According to r2SCAN, Mn2 Ta3 V1 (P4/mmm) has a CIE L* of 79, a redness (a*) of 0.00, a color parameter b* of 0.00 and a metric chroma C*_ab of 0.00.

At the r2SCAN level, Sc2Ni2Zn (Immm) shows an ε_2^inter(0.5 eV) of 57, an ε_2^inter(0.75 eV) of 41, an ε_2^inter(1 eV) of 30, an ε_2^inter(1.25 eV) of 25, an ε_2^inter(1.5 eV) of 22 and an ε_2^inter(2 eV) of 18.